According to r2SCAN, Y3RhNi in P21/m has an a of 7.392 angstrom, a unit cell dimension b of 3.974 angstrom, a c-axis lattice parameter of 8.288 angstrom, a density ρ of 6.180 g/cm^3, an average nearest-neighbor distance of 2.799 angstrom and a conventional unit cell angle β of 109.0 degrees.